Ge2Si in I-4m2, -1% isotropic strain within the (001) plane | DFT-LDA | calculated electronic band gap 0.3 eV
AuCl3In2 in P-3m1 | HSEsol | calculated electronic band gap 1.8 eV
O4SiZr in P321, keeping the GeSiO4 lattice | PBE0@PBE | calculated electronic band gap 6.9 eV; vs lab value: unstrained O4SiZr (phase not stated): band gap = 6.5 eV
C3Si2Ti in I-4m2, -2% isotropic strain within the (001) plane | GW (G0W0@PBE) | calculated electronic band gap 1.3 eV
ordered Ba0.5Sr0.5HfO3 in P4/mmm | HSE06@PBE | calculated electronic band gap 5.4 eV
MoSSe3Te2W2, freestanding sheet, +0.75% in-plane biaxial strain | HSE06@PBE | calculated electronic band gap 1.8 eV
Hf3Se8Ta, freestanding sheet | PW91 | calculated electronic band gap 0.0 eV
Au2NiPd3Sn2 in Pmm2 | rVV10 | calculated electronic band gap 0.0 eV
Al2GaSb3 in P3m1 | GW (G0W0@PBE) | calculated electronic band gap 1.0 eV
Fe2MnNi5Pd4 in Pmm2, +2% isotropic strain within the (001) plane | PW91 | calculated electronic band gap 0.0 eV
Hf3N7Zr4 in C2/m, +1% isotropic strain within the (001) plane | DFT (PBEsol) | calculated electronic band gap 0.0 eV
B1 ClLi, (001) in-plane biaxial strain of +2%, no out-of-plane cell relaxation | HSE06@PBE | calculated electronic band gap 7.5 eV; vs lab value: unstrained ClLi (NaCl structure, Fm-3m): band gap = 9.4 eV
Ge6PbSi in Amm2, +1.6% strain along the [010] axis, no transverse cell relaxation | PBEsol+D3 | calculated electronic band gap 0.0 eV
KAu5 in P6/mmm | revPBE | calculated electronic band gap 0.0 eV
In2NSb in P3m1 | RPBE | calculated electronic band gap 0.0 eV
Fe2Ni3Ru3 in Pmmm, +2.4% strain along the [010] axis, no transverse cell relaxation | DFT (PBE) | calculated electronic band gap 0.0 eV
Si4Ti3V in Pm, at p = 20 GPa | r2SCAN meta-GGA | calculated electronic band gap 0.0 eV
BiNbO6Pb2 in Amm2, (010) in-plane biaxial strain of -3%, no out-of-plane cell relaxation | HSE06@PBE | calculated electronic band gap 2.5 eV
TaWSe4, sheet, +1.5% biaxial strain in its plane | DFT (PBEsol) | calculated electronic band gap 0.0 eV
La4O12Zr3 in R-3, -1.6% isotropic strain within the (10-10) plane | DFT (PBE) | calculated electronic band gap 3.9 eV
Cd2MgO4Sn in P4mm, at p = 7.5 GPa | HSE03 | calculated electronic band gap 1.2 eV
ordered Sc0.8In0.2N in I4/mmm | DFT (PBE) | calculated electronic band gap 0.3 eV
La2PbSnO6 in R-3 | r²SCAN0 | calculated electronic band gap 4.3 eV
Cu2NF in P-4m2, -1.6% biaxial strain in the (001) plane | PBEsol+D3 | calculated electronic band gap 0.0 eV